Simulation summary

amorphous Al2O3 capacitor with TiN(001) electrodes, Al atom (bonded to 6 O at 1.84 to 2.18 Å; 4.1 Å into the amorphous Al2O3 from the electrode's outer plane) in a stack by LAK ΔSCF on r2SCAN geometries (remark: atoms' shifts narrowly missed their lab check; one small model of the interface; the stack has a lower, rebuilt form; the oxide's binding energies are probably too high) → binding energy of the aluminum 2p core level from the Fermi energy, calibrated using one experimental line 76.74 eV